Simulation summary

Within harmonic transition-state theory on RPBE//rev-vdW-DF2, the reaction NH3* + O* → NH2* + OH* on Ru(0001) precovered with 5.9 O per nm² (supercell area of 1.02 nm²) is found to have a 200 °C forward rate constant per site at unit coverages, log10(k/s⁻¹) of -0.1, a 300 °C forward rate constant per site at unit coverages, log10(k/s⁻¹) of 2.2, a 400 °C forward rate constant per site at unit coverages, log10(k/s⁻¹) of 3.8 and a log10 of the backward rate constant in site⁻¹ s⁻¹ at 300 °C and unit coverages of 9.3. the reaction MoH2Cp2* + O* → MoH2(Cp)* + cyclo[CH(O)CHCHCHCH]* on Mo(110) precovered with 11.4 O per nm² (supercell area of 1.75 nm²) was studied in harmonic transition-state theory on rev-vdW-DF2 (remark: this method missed its lab check on clean surfaces' barriers; the layer rearranges into a lower form than its reference; the layer has a lower arrangement that the search missed; the barrier may be far too high, as the path may not begin at the reactant's lowest pose; the barrier may be too low, as DFT didn't follow the whole path; DFT didn't follow the whole path; may be too fast, as any rise to the separated fragments isn't counted), where its 200 °C forward rate constant per site at unit coverages, log10(k/s⁻¹) equals -5.6, its 300 °C forward rate constant per site at unit coverages, log10(k/s⁻¹) equals -2.2 and its 400 °C forward rate constant per site at unit coverages, log10(k/s⁻¹) equals 0.2.